First-principles data

MACE-MPA-0 (machine-learned potential) gives IrB (iridium monoboride) (Cmcm) (under biaxial strain of +3% in the (010) plane, other dimensions fixed) an energy relative to the unstrained cell of 40.00 meV/atom and a mean in-plane stress, positive in tension of 17.85 GPa. PBEsol gives V4N (Pm-3m) (under biaxial strain of +0.5% in the (110) plane) a volume of 11.7 Å³ per atom.